Computed values

| Compound | System | Method | Remark | log₁₀ of the uptake-rate ratio of TiN(100) to Al2O3 at 150 °C | log₁₀ of the uptake-rate ratio of TiN(100) to Al2O3 at 250 °C | log₁₀ of the uptake-rate ratio of TiN(100) to Al2O3 at 350 °C |
|---|---|---|---|---|---|---|
| clean TiN(100) versus amorphous Al2O3 with a surface OH density of 7.2 per nm² | initial uptake of bis(tert-butylimido)bis(dimethylamido)molybdenum with no inhibitor, precursor at 10 Pa | transition-state theory on optB88-vdW//r2SCAN+rVV10 (no better than guessing on published processes) | r2SCAN+rVV10 missed its lab check on sticking probabilities; first steps on ideal surfaces, not a film's selectivity; one patch of a glass that a learned potential made; the slab has a lower form; this approach missed its lab check on selectivity; uptake on TiN(100) may be too high | 0.0 | 0.0 | 0.2 |